First-principles data

Formula & Symmetry & System & Theory & Remark & Isotropic component of the ¹⁷⁷Hf hyperfine tensor [MHz] & Dipolar ¹⁷⁷Hf hyperfine coupling constant T (A∥ = a$_{iso}$ + 2T) [MHz] \\
\hline
monoclinic HfO$_2$ & P2$_1$/c & Ti$_{\mathrm{Hf}}$-S$_{\mathrm{O}}$ complex, charge -2, spin 1, on the O site with 3 Hf at a mean 2.08 Å, about C1 symmetry, nucleus: Hf with 6 O at 2.02 to 2.29 Å and 1 S at 2.51 Å, 3.46 Å from the atom with the most spin & DFT-HSE06 & hardly checked against measurements for such a metal; the isotropic part lacks core polarization & 9.48 & 0.25 \\